Q: What does TASK on r²SCAN+rVV10 geometries give for 2H-WSe2 (P63/mmc) substitutionally doped with phosphorus to 5.0×10²⁰ cm⁻³ (1.56% of the selenium sites) (bulk layered host at its undoped r2SCAN+rVV10 lattice constants, regularly spaced neutral dopants, without spin-orbit effects) (remark: the same calculation in HSE06 missed its lab check)?
A: The optical mass for E ∥ c in the rigid-band model of the undoped crystal at matched hole density is 1.17 mₑ and the optical effective mass perpendicular to the c axis of the undoped host in the rigid-band approximation at the same hole concentration is 0.732 mₑ.

Q: What does TASK on r²SCAN geometries give for P6_3mc ZnO with a substitutional In_Zn concentration of 5.9×10²⁰ cm⁻³ (1.39% of Zn sites) (neutral dopants on a regular lattice, r2SCAN cell of the dopant-free crystal, SOC off) (remark: the same calculation in HSE06 missed its lab check)?
A: The m*_opt ∥ c (undoped host, rigid bands, same n) is 0.386 mₑ and the optical effective mass perpendicular to the c axis (undoped host, rigid bands, same electron concentration) is 0.404 mₑ.

Task: estimate the r²SCAN on r²SCAN+rVV10 geometries result for 2H-WSe2 (P63/mmc) substitutionally doped with arsenic to 3.2×10²⁰ cm⁻³ (1% of the selenium sites) (bulk layered host at its undoped r2SCAN+rVV10 lattice constants, regularly spaced neutral dopants, without spin-orbit effects) (remark: the same calculation in HSE06 missed its lab check).
Answer: optical mass for E ∥ c in the rigid-band model of the undoped crystal at matched hole density 0.962 mₑ and optical effective mass perpendicular to the c axis of the undoped host in the rigid-band approximation at the same hole concentration 0.810 mₑ

Task: estimate the LAK on r²SCAN geometries result for P6_3mc ZnO with a substitutional Ga_Zn concentration of 8.8×10²⁰ cm⁻³ (2.08% of Zn sites) (neutral dopants on a regular lattice, r2SCAN cell of the dopant-free crystal, SOC off) (remark: the same calculation in HSE06 missed its lab check).
Answer: m*_opt ∥ c (undoped host, rigid bands, same n) 0.427 mₑ and optical effective mass perpendicular to the c axis (undoped host, rigid bands, same electron concentration) 0.443 mₑ

Q: What does HSE06 on r²SCAN+rVV10 geometries give for 2H-MoS2 (P63/mmc) substitutionally doped with phosphorus to 7.7×10²⁰ cm⁻³ (2.08% of the sulfur sites) (bulk layered host at its undoped r2SCAN+rVV10 lattice constants, regularly spaced neutral dopants, without spin-orbit effects) (remark: this method missed its lab check)?
A: The optical mass for E ∥ c in the rigid-band model of the undoped crystal at matched hole density is 0.991 mₑ and the optical effective mass perpendicular to the c axis of the undoped host in the rigid-band approximation at the same hole concentration is 0.732 mₑ.

Q: What does LAK on r²SCAN geometries give for P6_3mc GaN with a substitutional Be_Ga concentration of 9.2×10²⁰ cm⁻³ (2.08% of Ga sites) (neutral dopants on a regular lattice, r2SCAN cell of the dopant-free crystal, SOC off) (remark: the same calculation in HSE06 missed its lab check)?
A: The optical mass for E ∥ c in the rigid-band model of the undoped crystal at matched hole density is 1.50 mₑ and the optical effective mass perpendicular to the c axis of the undoped host in the rigid-band approximation at the same hole concentration is 1.46 mₑ.

Q: What does TASK on r²SCAN geometries give for R3m InGaZnO4 with 25% of the Zn atoms replaced by Si (3.1×10²¹ cm⁻³) (crystalline, Ga and Zn in distinct layers, ordered neutral dopants, lattice constants fixed at pristine r2SCAN values, SOC neglected) (remark: the same calculation in HSE06 missed its lab check)?
A: The m*_opt ∥ c (undoped host, rigid bands, same n) is 1.10 mₑ and the optical effective mass perpendicular to the c axis (undoped host, rigid bands, same electron concentration) is 0.684 mₑ.

Q: What does r²SCAN give for SnO2 (P42/mnm) doped on the O site at an atomic ratio F/(F + O) = 1.04% (5.7×10²⁰ cm⁻³) (neutral dopants on a regular lattice, r2SCAN cell of the dopant-free crystal, SOC off) (remark: the same calculation in HSE06 missed its lab check)?
A: The m*_opt ∥ c (undoped host, rigid bands, same n) is 0.303 mₑ and the optical effective mass perpendicular to the c axis (undoped host, rigid bands, same electron concentration) is 0.369 mₑ.

Task: estimate the TASK on r²SCAN geometries result for Br-doped SnO2 (P42/mnm, 2.08% of O sites substituted, 1.1×10²¹ cm⁻³) (periodic array of neutral dopants, at the undoped r2SCAN lattice, site symmetry m, no spin-orbit coupling) (remark: the same calculation in HSE06 missed its lab check; another form is close in energy, and other methods may prefer it).
Answer: m*_opt ∥ c (undoped host, rigid bands, same n) 0.366 mₑ and optical effective mass perpendicular to the c axis (undoped host, rigid bands, same electron concentration) 0.442 mₑ

Q: What does r²SCAN give for As-doped SnO2 (P42/mnm, 4.17% of Sn sites substituted, 1.1×10²¹ cm⁻³) (neutral dopants on a regular lattice, r2SCAN cell of the dopant-free crystal, SOC off) (remark: the same calculation in HSE06 missed its lab check)?
A: The m*_opt ∥ c (undoped host, rigid bands, same n) is 0.356 mₑ and the optical effective mass perpendicular to the c axis (undoped host, rigid bands, same electron concentration) is 0.435 mₑ.

Q: What does LAK on r²SCAN geometries give for Si3Ge (P-4m2) with In on 1.56% of the Ge sites (1.9×10²⁰ cm⁻³) (ordered alloy, periodic array of neutral dopants, at the undoped r2SCAN lattice, no spin-orbit coupling) (remark: the same calculation in HSE06 missed its lab check)?
A: The optical mass for E ∥ c in the rigid-band model of the undoped crystal at matched hole density is 0.326 mₑ and the optical effective mass perpendicular to the c axis of the undoped host in the rigid-band approximation at the same hole concentration is 0.330 mₑ.

Q: What does HSE06 on r²SCAN geometries give for P6_3mc ZnO with a substitutional H_O concentration of 8.8×10²⁰ cm⁻³ (2.08% of O sites) (regular array of uncharged dopant atoms, r2SCAN-optimized cell of the undoped host, site point group 3m, spin-orbit effects omitted) (remark: this method missed its lab check; another form is close in energy, and other methods may prefer it)?
A: The m*_opt ∥ c (undoped host, rigid bands, same n) is 0.408 mₑ and the optical effective mass perpendicular to the c axis (undoped host, rigid bands, same electron concentration) is 0.425 mₑ.

Task: estimate the TASK on r²SCAN geometries result for GaN (P63mc) at a doping level of 2.7×10²¹ cm⁻³ (6.25% substitution of Ga by Mg) (neutral dopants on a regular lattice, r2SCAN cell of the dopant-free crystal, SOC off) (remark: the same calculation in HSE06 missed its lab check).
Answer: optical mass for E ∥ c in the rigid-band model of the undoped crystal at matched hole density 1.37 mₑ and optical effective mass perpendicular to the c axis of the undoped host in the rigid-band approximation at the same hole concentration 1.39 mₑ

Task: estimate the LAK on r²SCAN geometries result for R3m InGaZnO4 with 11.1% of the Ga atoms replaced by Ta (1.4×10²¹ cm⁻³) (crystalline, Ga and Zn in distinct layers, ordered neutral dopants, lattice constants fixed at pristine r2SCAN values, SOC neglected) (remark: the same calculation in HSE06 missed its lab check).
Answer: m*_opt ∥ c (undoped host, rigid bands, same n) 0.957 mₑ and optical effective mass perpendicular to the c axis (undoped host, rigid bands, same electron concentration) 0.535 mₑ

Task: estimate the r²SCAN result for ZnO (P63mc) at a doping level of 2.6×10²¹ cm⁻³ (6.25% substitution of Zn by Hf) (neutral dopants on a regular lattice, r2SCAN cell of the dopant-free crystal, SOC off) (remark: the same calculation in HSE06 missed its lab check).
Answer: m*_opt ∥ c (undoped host, rigid bands, same n) 0.676 mₑ and optical effective mass perpendicular to the c axis (undoped host, rigid bands, same electron concentration) 0.722 mₑ

Task: estimate the LAK on r²SCAN geometries result for 4H-SiC (P63mc) with a substitutional Sb concentration of 3.0×10²¹/cm³ (6.25% of Si lattice sites) (r2SCAN cell dimensions of the dopant-free crystal, periodic neutral dopants, k site 4-fold coordinated by C, local point group 3m, spin-orbit effects excluded) (remark: the same calculation in HSE06 missed its lab check; another form is close in energy, and other methods may prefer it).
Answer: m*_opt ∥ c (undoped host, rigid bands, same n) 1.39 mₑ and optical effective mass perpendicular to the c axis (undoped host, rigid bands, same electron concentration) 0.398 mₑ

Q: What does LAK on r²SCAN+rVV10 geometries give for 2H-MoSe2 (P63/mmc) substitutionally doped with rhenium to 3.2×10²⁰ cm⁻³ (2% of the molybdenum sites) (bulk layered host at its undoped r2SCAN+rVV10 lattice constants, regularly spaced neutral dopants, without spin-orbit effects) (remark: the same calculation in HSE06 missed its lab check)?
A: The m*_opt ∥ c (undoped host, rigid bands, same n) is 0.577 mₑ and the optical effective mass perpendicular to the c axis (undoped host, rigid bands, same electron concentration) is 0.678 mₑ.

Task: estimate the r²SCAN result for ZnO (P63mc) with Al on 6.25% of the Zn sites (2.6×10²¹ cm⁻³) (periodic array of neutral dopants, at the undoped r2SCAN lattice, no spin-orbit coupling) (remark: the same calculation in HSE06 missed its lab check).
Answer: m*_opt ∥ c (undoped host, rigid bands, same n) 0.570 mₑ and optical effective mass perpendicular to the c axis (undoped host, rigid bands, same electron concentration) 0.592 mₑ

Q: What does TASK on r²SCAN geometries give for P6_3mc ZnO with a substitutional F_O concentration of 5.9×10²⁰ cm⁻³ (1.39% of O sites) (neutral dopants on a regular lattice, r2SCAN cell of the dopant-free crystal, SOC off) (remark: the same calculation in HSE06 missed its lab check)?
A: The m*_opt ∥ c (undoped host, rigid bands, same n) is 0.386 mₑ and the optical effective mass perpendicular to the c axis (undoped host, rigid bands, same electron concentration) is 0.404 mₑ.

Q: What does HSE06 on r²SCAN geometries give for 4H-SiC (space group P6₃mc) with 1.56% of the C atoms replaced by P (7.6×10²⁰ cm⁻³) (neutral dopants periodically arranged on hexagonal sites (4 Si neighbors, symmetry 3m), undoped lattice constants from r2SCAN, SOC omitted) (remark: this method missed its lab check; another form is close in energy, and other methods may prefer it)?
A: The m*_opt ∥ c (undoped host, rigid bands, same n) is 0.559 mₑ and the optical effective mass perpendicular to the c axis (undoped host, rigid bands, same electron concentration) is 0.364 mₑ.

Q: What does HSE06 on r²SCAN geometries give for ZnO (P63mc) at a doping level of 1.2×10²¹ cm⁻³ (2.78% substitution of O by Br) (neutral dopants on a regular lattice, r2SCAN cell of the dopant-free crystal, SOC off) (remark: this method missed its lab check)?
A: The m*_opt ∥ c (undoped host, rigid bands, same n) is 0.435 mₑ and the optical effective mass perpendicular to the c axis (undoped host, rigid bands, same electron concentration) is 0.453 mₑ.

Task: estimate the HSE06 on r²SCAN geometries result for R3m InGaZnO4 with 25% of the Zn atoms replaced by Lu (3.1×10²¹ cm⁻³) (crystalline, Ga and Zn in distinct layers, ordered neutral dopants, lattice constants fixed at pristine r2SCAN values, SOC neglected) (remark: this method missed its lab check).
Answer: m*_opt ∥ c (undoped host, rigid bands, same n) 1.05 mₑ and optical effective mass perpendicular to the c axis (undoped host, rigid bands, same electron concentration) 0.532 mₑ

Task: estimate the LAK on r²SCAN geometries result for ZnO (P63mc) at a doping level of 2.6×10²¹ cm⁻³ (6.25% substitution of Zn by In) (neutral dopants on a regular lattice, r2SCAN cell of the dopant-free crystal, SOC off) (remark: the same calculation in HSE06 missed its lab check).
Answer: m*_opt ∥ c (undoped host, rigid bands, same n) 0.567 mₑ and optical effective mass perpendicular to the c axis (undoped host, rigid bands, same electron concentration) 0.586 mₑ

Q: What does r²SCAN give for 4H-SiC (P63mc) with P on 0.781% of the Si sites (3.8×10²⁰ cm⁻³) (periodic array of neutral dopants, site beside 4 C (quasi-cubic), at the undoped r2SCAN lattice, site symmetry 3m, no spin-orbit coupling) (remark: the same calculation in HSE06 missed its lab check; another form is close in energy, and other methods may prefer it)?
A: The m*_opt ∥ c (undoped host, rigid bands, same n) is 0.450 mₑ and the optical effective mass perpendicular to the c axis (undoped host, rigid bands, same electron concentration) is 0.389 mₑ.

Task: estimate the HSE06 on r²SCAN geometries result for ZnO (P63mc) with Sc on 2.78% of the Zn sites (1.2×10²¹ cm⁻³) (periodic array of neutral dopants, at the undoped r2SCAN lattice, no spin-orbit coupling) (remark: this method missed its lab check).
Answer: m*_opt ∥ c (undoped host, rigid bands, same n) 0.435 mₑ and optical effective mass perpendicular to the c axis (undoped host, rigid bands, same electron concentration) 0.453 mₑ

Q: What does TASK on r²SCAN geometries give for InGaZnO4 (R3m) with Ce on 11.1% of the Ga sites (1.4×10²¹ cm⁻³) (crystal with Ga and Zn in separate layers, periodic array of neutral dopants, at the undoped r2SCAN lattice, no spin-orbit coupling) (remark: the same calculation in HSE06 missed its lab check; dopant states pin the Fermi level, so the carrier count is an estimate)?
A: The m*_opt ∥ c (undoped host, rigid bands, same n) is 0.340 mₑ and the optical effective mass perpendicular to the c axis (undoped host, rigid bands, same electron concentration) is 0.337 mₑ.

Task: estimate the TASK on r²SCAN geometries result for SnO2 (P42/mnm) doped on the O site at an atomic ratio Cl/(Cl + O) = 1.04% (5.7×10²⁰ cm⁻³) (non-SOC calculation, ordered array of charge-neutral dopants, local symmetry C_2v, undoped lattice constants from r2SCAN) (remark: the same calculation in HSE06 missed its lab check; another form is close in energy, and other methods may prefer it).
Answer: m*_opt ∥ c (undoped host, rigid bands, same n) 0.317 mₑ and optical effective mass perpendicular to the c axis (undoped host, rigid bands, same electron concentration) 0.383 mₑ

Task: estimate the r²SCAN result for 4H-SiC (P63mc) with N on 1.56% of the C sites (7.6×10²⁰ cm⁻³) (periodic array of neutral dopants, site beside 4 Si (quasi-cubic), at the undoped r2SCAN lattice, site symmetry 3m, no spin-orbit coupling) (remark: the same calculation in HSE06 missed its lab check; another form is close in energy, and other methods may prefer it).
Answer: m*_opt ∥ c (undoped host, rigid bands, same n) 0.556 mₑ and optical effective mass perpendicular to the c axis (undoped host, rigid bands, same electron concentration) 0.375 mₑ

Q: What does r²SCAN give for Si3Ge (P-4m2) with a substitutional In concentration of 3.8×10²⁰/cm³ (1.04% of Si lattice sites) (ordered alloy, periodic array of neutral dopants, site beside 2 Si and 2 Ge, at the undoped r2SCAN lattice, site symmetry mm2, no spin-orbit coupling) (remark: the same calculation in HSE06 missed its lab check; another form is close in energy, and other methods may prefer it)?
A: The optical mass for E ∥ c in the rigid-band model of the undoped crystal at matched hole density is 0.322 mₑ and the optical effective mass perpendicular to the c axis of the undoped host in the rigid-band approximation at the same hole concentration is 0.325 mₑ.

Task: estimate the r²SCAN on r²SCAN+rVV10 geometries result for 2H-MoS2 (P63/mmc) with Nb on 4.17% of the Mo sites (7.7×10²⁰ cm⁻³) (bulk layered crystal, periodic array of neutral dopants, at the undoped r2SCAN+rVV10 lattice, no spin-orbit coupling) (remark: the same calculation in HSE06 missed its lab check).
Answer: optical mass for E ∥ c in the rigid-band model of the undoped crystal at matched hole density 1.07 mₑ and optical effective mass perpendicular to the c axis of the undoped host in the rigid-band approximation at the same hole concentration 0.781 mₑ

Task: estimate the TASK on r²SCAN geometries result for SnO2 (P42/mnm) doped on the O site at an atomic ratio Cl/(Cl + O) = 1.56% (8.6×10²⁰ cm⁻³) (non-SOC calculation, ordered array of charge-neutral dopants, local symmetry C_2v, undoped lattice constants from r2SCAN) (remark: the same calculation in HSE06 missed its lab check; another form is close in energy, and other methods may prefer it).
Answer: m*_opt ∥ c (undoped host, rigid bands, same n) 0.343 mₑ and optical effective mass perpendicular to the c axis (undoped host, rigid bands, same electron concentration) 0.415 mₑ

Q: What does LAK on r²SCAN+rVV10 geometries give for 2H-WS2 (P63/mmc) substitutionally doped with niobium to 3.7×10²⁰ cm⁻³ (2% of the tungsten sites) (bulk layered host at its undoped r2SCAN+rVV10 lattice constants, regularly spaced neutral dopants, without spin-orbit effects) (remark: the same calculation in HSE06 missed its lab check)?
A: The optical mass for E ∥ c in the rigid-band model of the undoped crystal at matched hole density is 0.753 mₑ and the optical effective mass perpendicular to the c axis of the undoped host in the rigid-band approximation at the same hole concentration is 0.665 mₑ.